Simulation summary

Formula & System & Method & Remark & Result \\
\hline
amorphous HfO$_2$ surface with an OH density of 6.7 nm⁻² & reaction O-H* + HfCl4 → O-HfCl3* + HCl at a full inhibitor layer of butyltrihydroxysilane (bound by Si(nBu)(OH)3 + OH* → SiC4H11O3* + H2O; 4.2 per nm²), less one molecule per cell,, 1.19 nm² cell, gas at 10 Pa & transition-state theory on ωB97M-V//r2SCAN+rVV10 & not checked against measurements; from a constrained structure, not a true saddle; one patch of a glass that a learned potential made; the reference layer relaxed to a lower form; the separated products may be too high; with estimated vibrations & common logarithm of the net per-site reaction rate in s⁻¹ at 150 °C, competition from other reactions ignored 0.8; common logarithm of the net per-site reaction rate in s⁻¹ at 250 °C, competition from other reactions ignored 2.9; common logarithm of the net per-site reaction rate in s⁻¹ at 350 °C, competition from other reactions ignored 3.9 \\
H-passivated Si(110) with a single H bonded to every outermost Si atom & reaction MoCl5 → MoCl4* + Cl* (opening one of the surface's Si-Si bonds), 1.25 nm² cell, gas at 10 Pa & transition-state theory on optB88-vdW//r2SCAN+rVV10 & r2SCAN+rVV10 missed its lab check on sticking probabilities; a higher saddle may lie on the way; a spin crossing wasn't calculated; other bonds change too; the product can fall back, so it assumes a further step that takes 1 s; with estimated vibrations & common logarithm of the net per-site reaction rate in s⁻¹ at 150 °C, competition from other reactions ignored -14.1; common logarithm of the net per-site reaction rate in s⁻¹ at 250 °C, competition from other reactions ignored -14.0; common logarithm of the net per-site reaction rate in s⁻¹ at 350 °C, competition from other reactions ignored -14.0; common logarithm of the net per-site reaction rate in s⁻¹ at 450 °C, competition from other reactions ignored -13.9 \\
methylated amorphous SiO$_2$ with 2.8 Si-CH$_3$/nm² and 1.4 OH/nm² (model of SiOCH) & reaction [C4H10O3P]* + Ru(PhEt)(Et-chd) → [C4H10O3P]Ru(PhEt)* + Et-chd (Ru(PhEt)(Et-chd) = (1-ethyl-1,4-cyclohexadiene)(ethylbenzene)ruthenium) at a full inhibitor layer of butylphosphonic acid (bound by BuPO3H2 + OH* → PC4H10O3* + H2O; 0.7 per nm²), 1.45 nm² cell, gas at 10 Pa & transition-state theory on HSE06-D3(BJ)//r2SCAN+rVV10 & not checked against measurements; from a constrained structure, not a true saddle; one patch of a glass that a learned potential made; the constraint may raise the top; the products lie above the transition state; the slab may have a lower form; with estimated vibrations & common logarithm of the net per-site reaction rate in s⁻¹ at 150 °C, competition from other reactions ignored -25.7; common logarithm of the net per-site reaction rate in s⁻¹ at 250 °C, competition from other reactions ignored -21.2; common logarithm of the net per-site reaction rate in s⁻¹ at 350 °C, competition from other reactions ignored -18.2 \\
bare TiN(100) slab & reaction TiBr4 → TiBr3* + Br* at a full inhibitor layer of butanethiol (bound by BuSH → C4H9S* + ½ H2; 5.6 per nm²), less one molecule per cell,, 1.78 nm² cell, gas at 10 Pa & transition-state theory on rev-vdW-DF2//r2SCAN+rVV10 & not checked against measurements; an unconfirmed saddle; other bonds change too; the inhibitors move aside, over an unknown barrier; the product can fall back, so it assumes a further step that takes 1 s; the reference layer relaxed to a lower form; with estimated vibrations & common logarithm of the net per-site reaction rate in s⁻¹ at 250 °C, competition from other reactions ignored -11.5; common logarithm of the net per-site reaction rate in s⁻¹ at 400 °C, competition from other reactions ignored -11.8; common logarithm of the net per-site reaction rate in s⁻¹ at 550 °C, competition from other reactions ignored -12.0 \\
amorphous Al$_2$O$_3$ surface with an OH density of 7.2 nm⁻² & reaction ZnEt2 → ZnEt* + Et* (ZnEt2 = diethylzinc), 1.11 nm² cell, gas at 10 Pa & transition-state theory on rev-vdW-DF2//r2SCAN+rVV10 & this method missed its lab check on sticking probabilities; an approximate top, which may be no true saddle; one patch of a glass that a learned potential made; other bonds change too; the product can fall back, so it assumes a further step that takes 1 s; the slab has a lower form; with estimated vibrations & common logarithm of the net per-site reaction rate in s⁻¹ at 150 °C, competition from other reactions ignored -15.5; common logarithm of the net per-site reaction rate in s⁻¹ at 250 °C, competition from other reactions ignored -15.3; common logarithm of the net per-site reaction rate in s⁻¹ at 350 °C, competition from other reactions ignored -15.1; common logarithm of the net per-site reaction rate in s⁻¹ at 450 °C, competition from other reactions ignored -14.9 \\
bare Ru(0001) & reaction Ru(acac)2(CO)2 → Ru(acac)2(CO)* + CO* (Ru(acac)2(CO)2 = bis(acetylacetonato)dicarbonylruthenium) at a full inhibitor layer of acetic acid (bound by AcOH → C2H3O2* + ½ H2; 7.6 per nm²), less one molecule per cell,, 1.57 nm² cell, gas at 10 Pa & transition-state theory on r2SCAN+rVV10 & not checked against measurements; a higher saddle may lie on the way; from a constrained structure, not a true saddle; the inhibitors move aside, over an unknown barrier; the product can fall back, so it assumes a further step that takes 1 s; the top may be a constrained point on the way into the layer; with estimated vibrations & common logarithm of the net per-site reaction rate in s⁻¹ at 150 °C, competition from other reactions ignored -23.2; common logarithm of the net per-site reaction rate in s⁻¹ at 250 °C, competition from other reactions ignored -21.8; common logarithm of the net per-site reaction rate in s⁻¹ at 350 °C, competition from other reactions ignored -20.8 \\
bare W(110) & reaction MoCl5 → MoCl4* + Cl* at a full inhibitor layer of phenol (bound by phenol → C6H5O* + ½ H2; 2.7 per nm²), less one molecule per cell,, 1.48 nm² cell, gas at 10 Pa & transition-state theory on optB88-vdW//r2SCAN+rVV10 & not checked against measurements; with estimated vibrations & common logarithm of the net per-site reaction rate in s⁻¹ at 250 °C, competition from other reactions ignored 4.1; common logarithm of the net per-site reaction rate in s⁻¹ at 400 °C, competition from other reactions ignored 4.1; common logarithm of the net per-site reaction rate in s⁻¹ at 550 °C, competition from other reactions ignored 3.9 \\
Cu (111), bare & reaction AlH3(NMe3) → AlH3* + NMe3* (AlH3(NMe3) = trihydrido(trimethylamine)aluminium) at a full inhibitor layer of butanethiol (bound by BuSH → C4H9S* + ½ H2; 6.1 per nm²), 1.48 nm² cell, gas at 10 Pa & transition-state theory on optB88-vdW//r2SCAN+rVV10 & not checked against measurements; a by-product's leaving isn't counted; a higher saddle may lie on the way; an unconfirmed saddle; includes a rearrangement of the surface; other bonds change too; the inhibitors move aside, over an unknown barrier; with estimated vibrations & common logarithm of the net per-site reaction rate in s⁻¹ at 150 °C, competition from other reactions ignored -25.2; common logarithm of the net per-site reaction rate in s⁻¹ at 250 °C, competition from other reactions ignored -20.4; common logarithm of the net per-site reaction rate in s⁻¹ at 350 °C, competition from other reactions ignored -17.1 \\
Cu$_2$O(100) with a bridging OH density of 5.6 nm⁻², as a model of the native oxide on Cu & reaction HfCl4 → HfCl3* + Cl* at a full inhibitor layer of 3-hexyne (bound by hexyne + H* → C6H11*; 2.8 per nm²), 1.43 nm² cell, gas at 10 Pa & transition-state theory on HSE06-D3(BJ)//r2SCAN+rVV10 & not checked against measurements; from a constrained structure, not a true saddle; in the adsorbed product the ligand only bridges to the surface; no saddle was found; the product can fall back, so it assumes a further step that takes 1 s; with estimated vibrations & common logarithm of the net per-site reaction rate in s⁻¹ at 150 °C, competition from other reactions ignored 3.9; common logarithm of the net per-site reaction rate in s⁻¹ at 250 °C, competition from other reactions ignored 3.2; common logarithm of the net per-site reaction rate in s⁻¹ at 350 °C, competition from other reactions ignored 0.8 \\
hydroxyl-covered wurtzite ZnO(0001) (bridging OH coverage 5.6 nm⁻²) & reaction O-[C3H9Si]* + Ru(EtCp)2 → O-Ru(EtCp)* + [C3H9Si]EtCp (Ru(EtCp)2 = bis(ethylcyclopentadienyl)ruthenium) at a full inhibitor layer of (dimethylamino)trimethylsilane (bound by SiMe3(NMe2) + H* → SiC3H9* + C2H7N; 2.8 per nm²), 1.44 nm² cell, gas at 10 Pa & transition-state theory on rev-vdW-DF2//r2SCAN+rVV10 & not checked against measurements; from a constrained structure, not a true saddle; the final products' energy is unknown; the polar slab has an unscreened field; with estimated vibrations & common logarithm of the net per-site reaction rate in s⁻¹ at 150 °C, competition from other reactions ignored -67.1; common logarithm of the net per-site reaction rate in s⁻¹ at 250 °C, competition from other reactions ignored -54.4; common logarithm of the net per-site reaction rate in s⁻¹ at 350 °C, competition from other reactions ignored -45.8 \\
bare Mo(110) & reaction C4H9S* → C4H9* + S* at a full inhibitor layer of butanethiol (bound by BuSH → C4H9S* + ½ H2; 5.9 per nm²), 1.54 nm² cell & transition-state theory on optB88-vdW//r2SCAN+rVV10 & r2SCAN+rVV10 missed its lab check on layers' densities and losses; a structure isn't fully relaxed; the loss may only thin the layer; the product can fall back, so it assumes a further step that takes 1 s; the products may lie far above their lowest places; with estimated vibrations & common logarithm of the net per-site reaction rate in s⁻¹ at 150 °C, competition from other reactions ignored 2.4; common logarithm of the net per-site reaction rate in s⁻¹ at 250 °C, competition from other reactions ignored 1.9; common logarithm of the net per-site reaction rate in s⁻¹ at 350 °C, competition from other reactions ignored 1.5; common logarithm of the net per-site reaction rate in s⁻¹ at 450 °C, competition from other reactions ignored 1.3 \\
(0001) surface of wurtzite CoO bearing 5.7 bridging OH groups per square nanometre, representing cobalt native oxide & reaction O-H* + MoO2Cl2 → O-MoO2Cl* + HCl at a full inhibitor layer of aniline (bound by aniline + OH* → C6H6N* + H2O; 3.6 per nm²), less one molecule per cell,, 1.40 nm² cell, gas at 10 Pa & transition-state theory on HSE06-D3(BJ)//r2SCAN+rVV10 & not checked against measurements; the reference layer relaxed to a lower form; with estimated vibrations & common logarithm of the net per-site reaction rate in s⁻¹ at 250 °C, competition from other reactions ignored 0.2; common logarithm of the net per-site reaction rate in s⁻¹ at 400 °C, competition from other reactions ignored 2.9; common logarithm of the net per-site reaction rate in s⁻¹ at 550 °C, competition from other reactions ignored 3.6 \\
Si$_{0.5}$Ge$_{0.5}$(100) carrying OH on the Si and H on the Ge of each dimer, alternately on either side of the row & reaction O-[C3H9Si]* + HfCl4 → O-HfCl3* + [C3H9Si]Cl at a full inhibitor layer of (dimethylamino)trimethylsilane (bound by SiMe3(NMe2) + H* → SiC3H9* + C2H7N; 3.3 per nm²), less one molecule per cell,, 1.22 nm² cell, gas at 10 Pa & transition-state theory on HSE06-D3(BJ)//r2SCAN+rVV10 & not checked against measurements; one random arrangement of the alloy; with estimated vibrations & common logarithm of the net per-site reaction rate in s⁻¹ at 150 °C, competition from other reactions ignored -14.6; common logarithm of the net per-site reaction rate in s⁻¹ at 250 °C, competition from other reactions ignored -10.9; common logarithm of the net per-site reaction rate in s⁻¹ at 350 °C, competition from other reactions ignored -9.3 \\